Formula & Space group & System & Method & Relative volume variation [%] \\
\hline
tetragonal BaTiO3 & P4mm & at 8 GPa & PBEsol & -4.845 \\
HfTe2 & P-3m1 & at 4 GPa & PBE+D3(BJ) & -8.522 \\